First-principles data

According to DFT-PBEsol, the band of the Si-O stretch of OH bonded to Si (mixed with the bend of OH bonded to Si; motion of the slab's own bonds; the lower in wavenumber of 2 such; one mode per cell) at the reacting site after the step O-HfCl3* + H2O2 → O-HfCl2(OOH)* + HCl (earlier: HfCl4 binds at O-H and loses Cl as HCl) on hydroxylated (101) face of α-cristobalite SiO2 with 4.9 OH nm⁻² present as single silanols (1.6 nm² cell) (remark: not checked against measurements; the product may have lower forms) has an IR band intensity per simulation cell (electric field along the surface normal) of 41 km/mol.